DFT results

With GGA-PBEsol, we obtain for a (11-20) film of ordered Mg0.25Cd0.5Hg0.25Te (about 9 Å thick, with Se for the outermost Te) an ionization energy of 5.48 eV.

With rVV10, we obtain for BiPd5Se2 [I4/mmm] (remark: without LO-TO splitting) a highest-frequency Γ mode without LO–TO splitting of 195 cm-1.

With DFT-LDA, we obtain for the neutral point defect Va_O (next to 3 Ga and 1 Sc) in Ga2GeO8Sc2 [C2/m] (26-atom cell, from the pure elements) (remark: doubtful: it includes the strain energy of another functional's geometry) a formation enthalpy of 5.27 eV.

Calculations on AuCu2 (110) [I4/mmm] (6.5 Å film) with HSE yield a DOS within ~0.2 eV of E_F of 0.197 states/eV per atom.

Calculations on Au3Sn2Sr [C2/m] with GGA-PBEsol yield a min. optical phonon freq. at Γ (imag. as negative) of 26.46 cm-1.

With HISS, we obtain for ordered Rb0.5Li0.5Cl [P4/nmm] a calculated widest DOS gap near the Fermi level E_F of 6.803 eV and a calculated energy gap between occupied and unoccupied states of 6.803 eV.

With DFT-LDA, we obtain for Rb2PdH2 [I4/mmm] an electron effective mass of 0.31 m_0.

With DFT-LDA, we obtain for Ca2CdO3 (001) [Immm] (5.0 Å film) an ionization energy of 2.75 eV.